Calculated properties

When the Ag–Bi pair (neutral atoms, isolated) (unrestricted formalism, lowest electronic state obtained) is calculated with scalar-relativistic r²SCAN, the difference between the numbers of majority- and minority-spin electrons at 0.4 Å is 0.00, the difference between the numbers of majority- and minority-spin electrons at 0.45 Å is 0.00, the difference between the numbers of majority- and minority-spin electrons at 0.5 Å is 0.00, the difference between the numbers of majority- and minority-spin electrons at 0.6 Å is 2, the difference between the numbers of majority- and minority-spin electrons at 0.7 Å is 0.00 and the difference between the numbers of majority- and minority-spin electrons at 0.8 Å is 0.00. When the Kr–Zr pair (neutral atoms, isolated) (unrestricted formalism, lowest electronic state obtained) is calculated with scalar-relativistic Hartree-Fock (remark: unlike r2SCAN's), the difference between the numbers of majority- and minority-spin electrons at 0.6 Å is 2, the difference between the numbers of majority- and minority-spin electrons at 0.7 Å is 2, the difference between the numbers of majority- and minority-spin electrons at 0.8 Å is 2, the difference between the numbers of majority- and minority-spin electrons at 0.9 Å is 2, the difference between the numbers of majority- and minority-spin electrons at 1 Å is 2 and the difference between the numbers of majority- and minority-spin electrons at 1.1 Å is 6. When an isolated pair of neutral Ni and Ga atoms (lowest electronic state found, spin-unrestricted) is calculated with scalar-relativistic Hartree-Fock (remark: unlike r2SCAN's), the difference between the numbers of majority- and minority-spin electrons at 1.6 Å is 3 and the difference between the numbers of majority- and minority-spin electrons at 1.8 Å is 3. When the He–Mn pair (neutral atoms, isolated) (unrestricted formalism, lowest electronic state obtained) is calculated with scalar-relativistic ωB97M-V (remark: unlike r2SCAN's), the difference between the numbers of majority- and minority-spin electrons at 1.2 Å is 3. When the Li–Be pair (neutral atoms, isolated) (unrestricted formalism, lowest electronic state obtained) is calculated with scalar-relativistic r²SCAN, the difference between the numbers of majority- and minority-spin electrons at 0.6 Å is 3, the difference between the numbers of majority- and minority-spin electrons at 0.7 Å is 3, the difference between the numbers of majority- and minority-spin electrons at 0.8 Å is 3, the difference between the numbers of majority- and minority-spin electrons at 0.9 Å is 3, the difference between the numbers of majority- and minority-spin electrons at 1 Å is 3 and the difference between the numbers of majority- and minority-spin electrons at 1.1 Å is 3. We ran scalar-relativistic PBE0 on an isolated pair of neutral V and Cs atoms (lowest electronic state found, spin-unrestricted) (remark: unlike r2SCAN's) and found that its difference between the numbers of majority- and minority-spin electrons at 2 Å is 4, its difference between the numbers of majority- and minority-spin electrons at 2.6 Å is 4 and its difference between the numbers of majority- and minority-spin electrons at 2.8 Å is 4. We ran scalar-relativistic Hartree-Fock on the Ag–Ta pair (neutral atoms, isolated) (unrestricted formalism, lowest electronic state obtained) (remark: unlike r2SCAN's) and found that its difference between the numbers of majority- and minority-spin electrons at 1.2 Å is 6 and its difference between the numbers of majority- and minority-spin electrons at 1.3 Å is 6. When the Mn–I pair (neutral atoms, isolated) (unrestricted formalism, lowest electronic state obtained) is calculated with scalar-relativistic r²SCAN, the difference between the numbers of majority- and minority-spin electrons at 2.2 Å is 6.